ωB97M-V//ωB97X-D3(BJ) gives the gas-phase reaction e + Cu(N2) → Cu⁺ + N2 + 2e (remark: not checked against measurements) a thermochemical threshold energy at 0 K of 7.69 eV.
DFT (r2SCAN) predicts that Ta migration by the vacancy mechanism in fluorite-type CoSi2 (Fm-3m) (path: the lowest for long-range travel, on Co's site, paired with a vacancy of Co) (remark: not checked against measurements) has a lowest principal value of the saddle's elastic dipole less the ground state's orientation average (positive if it expands the crystal) of -2.6 eV, a middle principal value of the saddle's elastic dipole less the ground state's orientation average (positive if it expands the crystal) of 8.9 eV and a highest principal value of the saddle's elastic dipole less the ground state's orientation average (positive if it expands the crystal) of 16.4 eV.
scalar-relativistic LDA predicts that a free pair of neutral aluminum and tantalum atoms (lowest electronic state found, spin-unrestricted) (remark: unlike r2SCAN's) has a net number of unpaired spins (1.6 Å apart) of 0.00, a net number of unpaired spins (1.8 Å apart) of 0.00, a net number of unpaired spins (2 Å apart) of 0.00, a net number of unpaired spins (2.2 Å apart) of 4 and a net number of unpaired spins (2.4 Å apart) of 4.
PBEsol on r2SCAN+rVV10 geometries predicts that a free-standing (101) film of 2 cation layers cut from tetragonal (P42/nmc) HfO2 (indexed on a 3.6 × 3.6 × 5.2 Å cell, in-plane lattice relaxed, with areas as cut, bare) (remark: not checked against measurements) has an energy of the crystal that it was cut from relative to the bulk monoclinic (P21/c) phase of 134.8 meV per cation.
DFT (r2SCAN) predicts that an O atom (bonded to 3 In and 1 Zn; 2.60 Å from the defect) at an O vacancy (charge +2; the missing O was bonded to 3 In; nearest metals In at 2.3 Å, In at 2.4 Å, In at 3.0 Å, Ga at 3.5 Å and In at 3.6 Å) in amorphous InGaZnO4 of low density (5.53 g/cm³) (remark: such values missed their lab check; a learned potential made the glass; includes a lasting rearrangement of the glass) has a quadrupole coupling C_Q of ¹⁷O of 2.78 MHz and a field-gradient asymmetry η of 0.74.
rev-vdW-DF2 predicts that the reaction Ni(Me-amd)* → Ni(CH3NC(CH3)NCH2)* + H* on Al/Ni-terminated NiAl(110) (Me-amd: N,N'-dimethylacetamidinate) (remark: this method missed its lab check) has an activation barrier from the adsorbed reactant of 1.12 eV.
r2SCAN+rVV10 predicts that one NO molecule in densified vitreous SiO2 (at one cell's bottleneck, in a ring of 7 Si and 7 O atoms, centred 1.9 Å from the nearest atom of the undisturbed glass, closest contact N to O 2.23 Å) (remark: the glass is a bond-switching model; the search can miss sites where the gas takes an electron or reacts; a lower path may be missing) has a length of the hop over the barrier of 4.7 Å, a largest net move of an atom of the glass in the hop over the barrier of 0.3 Å, a barrier of that single hop from its shallower side (at coarser settings) of 1.26 eV and a barrier of that single hop from its deeper side (at coarser settings) of 1.69 eV.
r2SCAN+rVV10 gives one HCl molecule in a-SiC:H with 42 at.% H (modeled as Si40C44H60) (at one cell's lowest site, centred 2.44 Å from the nearest atom of the undisturbed glass, closest contact H to H 1.39 Å, at rest) (remark: the glass is a bond-switching model; for the intact gas, which may also react with the glass) a harmonic wavenumber of the guest with the glass held still (highest mode) of 2450 cm-1, a harmonic wavenumber of the guest with the glass held still (2nd highest mode) of 460 cm-1, a harmonic wavenumber of the guest with the glass held still (3rd highest mode) of 410 cm-1, a harmonic wavenumber of the guest with the glass held still (4th highest mode) of 160 cm-1, a harmonic wavenumber of the guest with the glass held still (5th highest mode) of 80 cm-1 and a harmonic wavenumber of the guest with the glass held still (6th highest mode) of 50 cm-1.
CCSD(T)//ωB97X-D3(BJ) gives the gas-phase ion-pair formation e⁻ + SiMe(OH)2 → Si(OH)2⁺ + CH3⁻ + e⁻ (remark: not checked against measurements) a thermochemical threshold energy at 0 K of 10.76 eV.
PBE0-D3(BJ)/SMD//B3LYP-D4 predicts that Ge-Si bond oxidation in an aqueous medium with H2O2 as the oxidizing agent (SiGe represented by a GeH(SiH3)F-SiH3 cluster) (3 further explicit waters, etchant at 1 mol/L, multistep oxidation) (remark: this method missed its lab check; ωB97M-V's barriers for Ge and SiGe are far above those from measured etch rates) has a Gibbs energy barrier at 25 °C (largest rise from the reactants or any minimum reached first) of 99.7 kJ/mol and a log10 of the Eyring rate per bond in s⁻¹ (25 °C, 1 mol/L of etchant) of -4.7.
HSE06-D3(BJ)//r2SCAN+rVV10 gives the etch step H2O2(g) → H2O (near the surface, with no covalent bond to it) + O (on a further Si and a further Si), with the surface's Si-Si parted (the first reaction of H2O2 near the Si-Ge back bond of (*Ge)2(*GeH)SiH; Ge in place of three of the site's Si neighbours) on Si(100)-(2×1), with one H on each dimer atom (1.18 nm² cell) (remark: not checked against measurements) an adsorption energy before reaction (negative if bound) of -0.26 eV and a reaction energy (from the separated reactants to the product) of -4.77 eV.
transition-state theory with Eckart tunneling on PW6B95-D3(BJ)//ωB97X-D3(BJ) predicts that the formation of MoH(O)(SiH3O)F2 from MoO2F2 and SiH4 via gas-phase addition (remark: not checked against measurements; may be far slower at low pressure) has a log10 of the rate constant in cm³ molecule⁻¹ s⁻¹ (100 °C, high-pressure limit) of -23.2, a log10 of the rate constant in cm³ molecule⁻¹ s⁻¹ (200 °C, high-pressure limit) of -21.1, a log10 of the rate constant in cm³ molecule⁻¹ s⁻¹ (300 °C, high-pressure limit) of -19.7 and a log10 of the rate constant in cm³ molecule⁻¹ s⁻¹ (400 °C, high-pressure limit) of -18.7.
ωB97X-D3(BJ) gives gaseous BOF2⁻ (singlet, anion of: difluorooxoboron) a B-O distance of 1.274 Å, a B-F distance (center to ligand) of 1.406 Å, a F-B-F angle of 106 degrees and a F-B-O angle of 127 degrees.
r2SCAN + Boltzmann transport with a constant relaxation time predicts that Pt2PbO4 (P-1) (r2SCAN structure, axes a < b < c) (remark: this method missed its lab check on Hall coefficients for a constant mean free path; so anisotropic that a polycrystal's value can lie far from the mean) has an ordinary weak-field Hall coefficient at 295 K (negative if electron-like) (averaged over directions) of 0.839 ×10⁻¹⁰ m³/C.
DFT (PBEsol) predicts that tetragonal (P42/nmc) ZrO2 with Ge on 6.25% of the cation sites (clamped to the polar phase's (111) plane at 0% biaxial strain, in its own lowest orientation, one quasi-random Zr30Ge2O64 cell) (remark: not checked against measurements) has a calculated band gap (counting any defect levels) of 4.09 eV.
DFT (r2SCAN) gives the 11 non-hydroxyl O atoms (those within 4 Å of the defect) at interstitial H (charge -1; as a hydroxyl; nearest metals Zn at 2.3 Å, In at 2.4 Å, In at 2.7 Å, In at 2.8 Å and In at 3.0 Å) in amorphous InGaZnO_x (In/Ga/Zn molar ratio 3/1/2) (remark: not checked against measurements; a learned potential made the glass; metals trap two of the electrons, and in HSE06 such forms are almost never as stable as charge +1; includes a lasting rearrangement of the glass; without the cell's charged background, about 0.2 eV higher per unit of positive charge) a mean initial-state O 1s binding-energy shift (relative to the same atoms without the defect) of 0.20 eV.
ωB97X-D3(BJ) predicts that the product complex of the gas-phase abstraction TaCl5 + SiH3 → TaCl4 + SiH3Cl (doublet) has an entropy at 298 K and 1 bar relative to the separated reactants of -124.1 J/(mol K), a total Hirshfeld charge on the first reactant's atoms of -0.18 e and a net spin population on the first reactant's atoms of 0.99.
r2SCAN+rVV10 predicts that trimethylaluminum (TMA) adsorbed on clean Pt(111) (coverage 0.94 per nm², intact) (remark: at best metastable, as a reacted form is lower in r2SCAN+rVV10) has a shortest bond from adsorbate C to surface Pt of 2.08 Å, a largest change in Al-C bond length on adsorption of 0.153 Å and a largest change in C-H bond length on adsorption of 0.024 Å.
PBEsol ΔSCF on r2SCAN+rVV10 geometries predicts that a surface Zr atom (bonded to 6 O, and to O of the adsorbate; 1.2 Å below the adsorbate-free surface's top heavy atom) beside reacted H2O (split into OH (on Zr) and H (on O)) on bare monoclinic ZrO2(-111) (coverage 0.75 per nm²) (remark: its lab check passed, but had no case like this; its calibration, in a metal, may not carry over; other products may be lower; less sure for a transition metal in a compound) has a core-level Zr 3d5/2 binding energy (from the vacuum level of the adsorbate-free surface, calibrated to one measured line) of 186.27 eV.
DFT (LDA) predicts that BiAlO3 (hexagonal, 4H polytype) (stress-free) (remark: not checked against measurements; the 4H hexagonal cell's phonons weren't tested) has an energy relative to the perovskite phase of 327.5 meV per formula unit.
RPBE//rev-vdW-DF2 predicts that NH adlayer on the Hf/N-terminated HfN(100) surface (1.03 nm² cell) (remark: not checked against measurements; the program warned about an electronic state) has a mean formation energy per adsorbate (1.0 per nm², against NH3(g) and H2(g)) of 0.00 eV.
harmonic transition-state theory on r2SCAN+rVV10//rev-vdW-DF2 predicts that the surface reaction RuO(OH)_ads → RuO_ads + OH_ads over Ru(0001) (remark: the same calculation in rev-vdW-DF2 missed its lab check on barriers) has a log10 of the forward rate constant in s⁻¹ (200 °C) of 5.3, a log10 of the forward rate constant in s⁻¹ (300 °C) of 6.6, a log10 of the forward rate constant in s⁻¹ (400 °C) of 7.6 and a log10 of the backward rate constant in s⁻¹ (300 °C, per site at unit coverages) of 8.7.
non-spin-polarized r2SCAN+rVV10//rev-vdW-DF2 predicts that C–N bond cleavage in chemisorbed CN, leaving C and N adatoms on Rh(211) (remark: the same calculation in rev-vdW-DF2 missed its lab check; these minima needn't be the lowest) has a forward barrier from the local minimum just before the transition state of 1.672 eV and a reverse barrier from the local minimum just after the transition state of 0.426 eV.
ωB97M-V//ωB97X-D3(BJ) predicts that the gas-phase dissociative ionization e⁻ + W(OH) → W + OH⁺ + 2 e⁻ (remark: not checked against measurements; includes a large, rough spin-orbit shift; a ground state's spin is unsure) has a thermochemical threshold energy at 0 K of 17.63 eV.